According to r2SCAN, amorphous Ge18Sb8Se74 (remark: a learned potential made the glass) has a static relative permittivity of 9.88.
At the r2SCAN level, amorphous Ge25Te55S20 (remark: a learned potential made the glass) shows a static relative permittivity of 21.2.
At the r2SCAN level, melt-quenched amorphous (ZnO)0.54(GeO2)0.26(WO3)0.2 (remark: a learned potential made the glass) shows a static relative permittivity of 11.6.
According to r2SCAN, melt-quenched amorphous (Y2O3)0.269(SiO2)0.462(B2O3)0.208(Al2O3)0.062 (remark: a learned potential made the glass) has a static relative permittivity of 9.98.
At the r2SCAN level, amorphous Al60Si40 oxynitride with 50% N (remark: a learned potential made the glass) shows a static relative permittivity of 8.42.
At the r2SCAN level, amorphous Si63Al37 oxynitride with 61% N (remark: a learned potential made the glass) shows a static relative permittivity of 8.58.
At the r2SCAN level, amorphous Ge40S36Se24 (remark: a learned potential made the glass) shows a static relative permittivity of 11.7.
At the r2SCAN level, melt-quenched amorphous Ge44Se56 (at.%) (remark: a learned potential made the glass) shows a static relative permittivity of 16.3.
According to r2SCAN, melt-quenched amorphous B25C65N10 (at.%, mass density 3.268 g cm⁻³) (remark: a learned potential made the glass) has a static relative permittivity of 10.9.
According to r2SCAN, melt-quenched amorphous (SiO2)0.773(B2O3)0.227 (remark: a learned potential made the glass) has a static relative permittivity of 3.61.
At the r2SCAN level, melt-quenched amorphous Hf0.65Al0.35O0.73N0.73 (remark: a learned potential made the glass) shows a static relative permittivity of 19.2.
At the r2SCAN level, melt-quenched amorphous Ag21Ge23Te26S30 (at.%) (remark: a learned potential made the glass) shows a static relative permittivity of 16.7.
According to r2SCAN, amorphous Ga27Zn27Ge26W20 oxide (remark: a learned potential made the glass) has a static relative permittivity of 11.1.
At the r2SCAN level, melt-quenched amorphous (SiO2)0.551(Y2O3)0.268(B2O3)0.181 (remark: a learned potential made the glass) shows a static relative permittivity of 8.78.
According to r2SCAN, melt-quenched amorphous Al0.5Si0.5O0.91N0.56 (remark: a learned potential made the glass) has a static relative permittivity of 7.49.
According to r2SCAN, amorphous Zn38Ge30W20In12 oxide (remark: a learned potential made the glass) has a static relative permittivity of 10.7.
According to r2SCAN, melt-quenched amorphous (ZrO2)0.529(TiO2)0.413(Bi2O3)0.058 (remark: a learned potential made the glass) has a static relative permittivity of 26.0.
At the r2SCAN level, melt-quenched amorphous (TiO2)0.9(ZnO)0.1 (remark: a learned potential made the glass) shows a static relative permittivity of 30.1.
According to r2SCAN, melt-quenched amorphous Al0.76B0.24O1.02N0.32 (remark: a learned potential made the glass) has a static relative permittivity of 8.37.
According to r2SCAN, melt-quenched amorphous Ge50Si8S42 (at.%) (remark: a learned potential made the glass) has a static relative permittivity of 17.0.
According to r2SCAN, melt-quenched amorphous (Ta2O5)0.408(TiO2)0.592 (remark: a learned potential made the glass) has a static relative permittivity of 23.8.
At the r2SCAN level, melt-quenched amorphous Zr0.5Hf0.3La0.2O1.5N0.27 (remark: a learned potential made the glass) shows a static relative permittivity of 22.2.
According to r2SCAN, melt-quenched amorphous Si0.58Y0.37Al0.05O0.82N0.65 (remark: a learned potential made the glass) has a static relative permittivity of 12.6.
At the r2SCAN level, amorphous Ge11As6Se74S9 (remark: a learned potential made the glass) shows a static relative permittivity of 7.93.
At the r2SCAN level, melt-quenched amorphous (TiO2)0.472(HfO2)0.256(ZrO2)0.246(Al2O3)0.026 (remark: a learned potential made the glass) shows a static relative permittivity of 24.0.
According to r2SCAN, melt-quenched amorphous Zr0.5La0.27Hf0.23O1.6N0.18 (remark: a learned potential made the glass) has a static relative permittivity of 25.3.
At the r2SCAN level, amorphous Si oxynitride with 95% N (remark: a learned potential made the glass) shows a static relative permittivity of 8.27.
At the r2SCAN level, melt-quenched amorphous (TiO2)0.88(PbO)0.12 (remark: a learned potential made the glass) shows a static relative permittivity of 29.4.
At the r2SCAN level, amorphous Ge38In16Se46 (remark: a learned potential made the glass) shows a static relative permittivity of 23.1.
According to r2SCAN, melt-quenched amorphous (SiO2)0.585(La2O3)0.17(TiO2)0.246 (remark: a learned potential made the glass) has a static relative permittivity of 13.1.
At the r2SCAN level, melt-quenched amorphous (SiO2)0.8(Al2O3)0.086(B2O3)0.057(MgO)0.057 (remark: a learned potential made the glass) shows a static relative permittivity of 4.16.
According to r2SCAN, melt-quenched amorphous Ge15As20Te20Se45 (at.%) (remark: a learned potential made the glass) has a static relative permittivity of 11.8.